HISS + one-dimensional multiphonon theory with HSE06 coupling predicts that the (La_Hf–Zr_Hf) defect complex in baddeleyite-type HfO₂ (N↑ − N↓ equivalent to 3 μB at q = +2 and 2 μB at q = +1) (remark: the host also self-traps holes; from an extrapolated curve; such values missed their lab check badly, and real capture can be far faster) has a hole capture cross section by direct multiphonon emission at room temperature for the defect in charge state +1 of 1.7e-17 cm². r2SCAN + one-dimensional multiphonon theory with HSE06 coupling predicts that the Be_Al defect in α-Al₂O₃ (space group R3̄c) (N↑ − N↓ equivalent to 1 μB at q = 0 and 0 μB at q = -1) (remark: from an extrapolated curve; near or past the s-wave limit, so it only shows fast capture; such values missed their lab check badly, and real capture can be far faster) has a hole capture cross section by direct multiphonon emission at room temperature for the defect in charge state -1 of 7.3e-14 cm². r2SCAN + one-dimensional multiphonon theory with HSE06 coupling gives the N_O defect in ordered Hf₀.₅Zr₀.₅O₂ (space group Pc) (O position, neighbour shell 2 Hf + 1 Zr averaging 2.11 Å, spin moment 1 μB at q = +2, 0 μB at q = +1, metastable at q = +1) (remark: the host also self-traps holes; from an extrapolated curve; such values missed their lab check badly, and real capture can be far faster) a hole capture cross section by direct multiphonon emission at room temperature for the defect in charge state +1 of 4.2e-17 cm². HSE06 + one-dimensional multiphonon theory gives the Cd_Si defect in diamond cubic Si (space group Fd3̄m) (N↑ − N↓ equivalent to 2 μB at q = 0 and 1 μB at q = -1) (remark: the spin is unsure; the carrier changes its orbital on the way; from an extrapolated curve; other routes probably dominate; such values missed their lab check badly, and real capture can be far faster) a hole capture cross section by direct multiphonon emission at room temperature for the defect in charge state -1 of 5.2e-18 cm², a hole capture cross section by direct multiphonon emission at 150 K for the defect in charge state -1 of 2.4e-19 cm², a hole capture cross section by direct multiphonon emission at 450 K for the defect in charge state -1 of 4e-17 cm², a direct multiphonon hole capture coefficient at room temperature for the defect in charge state -1 of 8.1e-11 cm³/s and a local Arrhenius activation energy of the cross-section for capturing a hole at charge -1, near 300 K of 0.13 eV. HISS + one-dimensional multiphonon theory with HSE06 coupling predicts that the (As_N–Vac_N) defect complex in wurtzite GaN (space group P6₃mc) (N↑ − N↓ equivalent to 1 μB at q = +2 and 0 μB at q = +1) (remark: one charge is never the lowest (negative U); from an extrapolated curve; such values missed their lab check badly, and real capture can be far faster) has a hole capture cross section by direct multiphonon emission at room temperature for the defect in charge state +1 of 1.1e-16 cm². r2SCAN + one-dimensional multiphonon theory with HSE06 coupling gives the (Be_Al–Vac_N) defect complex in wurtzite AlN (N↑ − N↓ equivalent to 1 μB at q = +1 and 0 μB at q = 0) (remark: from an extrapolated curve; such values missed their lab check badly, and real capture can be far faster) a hole capture cross section by direct multiphonon emission at room temperature for the defect in charge state 0 of 3e-16 cm². r2SCAN + one-dimensional multiphonon theory with HSE06 coupling gives Si on C's site next to interstitial H in 4H-SiC (space group P63mc) (on the quasi-cubic site of C, net spin 0 μB at charge +1 and 1 μB at charge 0, in a metastable form at charge 0) (remark: one charge is never the lowest (negative U); other routes probably dominate; such values missed their lab check badly, and real capture can be far faster) a hole capture cross section by direct multiphonon emission at room temperature for the defect in charge state 0 of 6.6e-18 cm². HSE06 + one-dimensional multiphonon theory gives the (N_As–Vac_As) defect complex in zinc blende GaAs (N↑ − N↓ equivalent to 0 μB at q = +1 and 1 μB at q = 0) (remark: one charge is never the lowest (negative U); such values missed their lab check badly, and real capture can be far faster) a hole capture cross section by direct multiphonon emission at room temperature for the defect in charge state 0 of 8.2e-16 cm², a hole capture cross section by direct multiphonon emission at 150 K for the defect in charge state 0 of 1.3e-16 cm², a hole capture cross section by direct multiphonon emission at 450 K for the defect in charge state 0 of 1.7e-15 cm², a direct multiphonon hole capture coefficient at room temperature for the defect in charge state 0 of 1.3e-08 cm³/s and a local Arrhenius activation energy of the cross-section for capturing a hole at charge 0, near 300 K of 0.06 eV. DD-r2SCAN + one-dimensional multiphonon theory with HSE06 coupling gives Mg on Zn's site next to a vacancy of In in InGaZnO4 (space group P2/m) (with its cations ordered, on the In site with 6 O neighbours at a mean 2.19 Å, net spin 2 μB at charge -1 and 1 μB at charge -2) (remark: the same atoms are lower as another defect; from an extrapolated curve; such values missed their lab check badly, and real capture can be far faster) a σn(T = 300 K) for direct multiphonon capture of an electron at a defect of charge -1 of 1e-18 cm² and a hole capture cross section by direct multiphonon emission at room temperature for the defect in charge state -2 of 2.6e-15 cm². DD-r2SCAN + one-dimensional multiphonon theory with HSE06 coupling predicts that Mg on Si's site next to P on Si's site in α-quartz SiO2 (space group P3221) (net spin 1 μB at charge 0 and 0 μB at charge -1) (remark: from an extrapolated curve; other routes probably dominate; such values missed their lab check badly, and real capture can be far faster) has a hole capture cross section by direct multiphonon emission at room temperature for the defect in charge state -1 of 4.8e-23 cm². DD-r2SCAN + one-dimensional multiphonon theory with HSE06 coupling predicts that the (Hf_Si–Mg_Si) defect complex in β-Si₃N₄ (M_tot = 1 μ_B at q = +1, M_tot = 0 μ_B at q = 0, metastable state at q = 0) (remark: from an extrapolated curve; near or past the s-wave limit, so it only shows fast capture; such values missed their lab check badly, and real capture can be far faster) has a hole capture cross section by direct multiphonon emission at room temperature for the defect in charge state 0 of 1.1e-13 cm². HSE06 + one-dimensional multiphonon theory gives the Zn_Mg defect in periclase (MgO) (N↑ − N↓ equivalent to 1 μB at q = +1 and 0 μB at q = 0) (remark: from an extrapolated curve; such values missed their lab check badly, and real capture can be far faster) a hole capture cross section by direct multiphonon emission at room temperature for the defect in charge state 0 of 7.3e-19 cm², a hole capture cross section by direct multiphonon emission at 150 K for the defect in charge state 0 of 3.3e-19 cm², a hole capture cross section by direct multiphonon emission at 450 K for the defect in charge state 0 of 1.7e-18 cm², a direct multiphonon hole capture coefficient at room temperature for the defect in charge state 0 of 5.7e-12 cm³/s and a local Arrhenius activation energy of the cross-section for capturing a hole at charge 0, near 300 K of 0.05 eV. DD-r2SCAN + one-dimensional multiphonon theory with HSE06 coupling gives the Hg_In defect in c-In₂O₃ (In site surrounded by 6 O atoms averaging 2.19 Å away, m_tot(q = +1) = 0 μB, m_tot(q = 0) = 1 μB) (remark: a lower electronic state was found; from an extrapolated curve; other routes probably dominate; depends on where the coupling is taken; such values missed their lab check badly, and real capture can be far faster) a σn(T = 300 K) for direct multiphonon capture of an electron at a defect of charge +1 of 2e-23 cm². HSE06 + one-dimensional multiphonon theory predicts that Ti on Ga's site next to a vacancy of O in beta-Ga2O3 (space group C2/m) (on the Ga site with 6 O neighbours at a mean 2.00 Å and the O site with 3 Ga neighbours at a mean 1.87 Å, net spin 1 μB at charge +2 and 0 μB at charge +1, in a metastable form at charge +2) (remark: one charge is never the lowest (negative U); the pair isn't bound at some charges; the host also self-traps holes; the repulsion is overstated; such values missed their lab check badly, and real capture can be far faster) has a hole capture cross section by direct multiphonon emission at room temperature for the defect in charge state +1 of 1.8e-20 cm², a hole capture cross section by direct multiphonon emission at 150 K for the defect in charge state +1 of 5e-22 cm², a hole capture cross section by direct multiphonon emission at 450 K for the defect in charge state +1 of 1e-19 cm², a direct multiphonon hole capture coefficient at room temperature for the defect in charge state +1 of 1.1e-13 cm³/s and a local Arrhenius activation energy of the cross-section for capturing a hole at charge +1, near 300 K of 0.12 eV.